Calculated properties

one-shot HSE06 on r²SCAN+rVV10 orbitals and geometries run on a free-standing (001) film of 6 cation layers cut from polar orthorhombic (Pca21) ZrO2, polar axis c, 1×2 cell, with 2 × (OH⁻ added on the positive face and H⁺ added on the negative face), doped with 1 Y for Zr and 1 interstitial H per 53 Å² cell, dopants in the outermost cation layer at the polarization's negative face (remark: not checked against measurements) finished: E_sol (bixbyite Y2O3 and H2O consumed, monoclinic ZrO2 released) = -1.382 eV per Y